Simulation summary

Q: What does LDA + Landauer transport give for Mn-decorated Σ11 (113)[1-10] STGB of FCC Cu (taking the place of copper atoms, 4.72 solute atoms per square nanometre) (remark: the same calculation in r2SCAN missed its lab check on pure metals' clean boundaries; what a magnetic solute adds depends strongly on the functional; may not be converged)?
A: The spin-up channel area-specific resistance is 0.192 fΩ m² and the spin-down channel area-specific resistance is 1.12 fΩ m².

Task: estimate the r2SCAN + Landauer transport result for RuAl (CsCl structure) Σ3 (112)[1-10] STGB containing Mn substituted for Al (2.29 solutes per nm² of boundary) (remark: this method missed its lab check on pure metals' clean boundaries; what a magnetic solute adds depends strongly on the functional; the functionals differ on the solute's moment; may not be converged).
Answer: spin-up channel area-specific resistance 1.91 fΩ m² and spin-down channel area-specific resistance 1.72 fΩ m²

Q: What does PBEsol + Landauer transport give for Mn segregated to the Σ7 (21-30)[0001] symmetric tilt GB in hexagonal close-packed Ru (taking the place of ruthenium atoms, 3.28 solute atoms per square nanometre) (remark: the same calculation in r2SCAN missed its lab check on pure metals' clean boundaries; what a magnetic solute adds depends strongly on the functional; may not be converged)?
A: The spin-up channel area-specific resistance is 1.45 fΩ m² and the spin-down channel area-specific resistance is 1.45 fΩ m².